First-principles data

| Crystal | Symmetry | System | Method | Remark | Result |
|---|---|---|---|---|---|
| Mn1 Pd2 | Immm | - | DFT-r2SCAN | - | formation energy -0.41 eV per atom |
| S5 Sc6 Se1 | P3̄m1 | - | isotropic Eliashberg theory in r2SCAN | - | superconducting transition temperature from isotropic Eliashberg theory 3.2 K |
| Cd1 Ga2 In7 N9 O1 | P1 | - | r2SCAN with the gap of HSE06, with independent particles | - | imaginary part of the film's refractive index at 193 nm 1.18; film n at 193 nm 2.21 |
| Ca2MnO4 | I41/acd | - | r2SCAN+U | - | cell volume per atom 11.5 A^3/atom |
| Al10 C10 Ca4 Mg1 | R3m | - | DFT-r2SCAN | - | bulk elastic modulus 133 GPa |
| N2 Nb1 Y1 | P6₃/mmc | temperature: 300 | DFT-r2SCAN | - | four-phonon scattering fraction for heat-carrying modes at 300 K from the Boltzmann transport equation with r2SCAN 9.2 %; MFP below which phonons contribute 50% of κ_lat at 300 K (r²SCAN, BTE) 147.8 nm |
| Ti2Mo2C3 | C2/m | - | DFT-r2SCAN | - | total magnetic moment per atom 0.00 μB/atom |
| Ge3SiS8 | P-4 | - | DFT-r2SCAN | without LO-TO splitting | highest phonon wavenumber at q = 0 (without LO–TO splitting) 537 cm⁻¹ |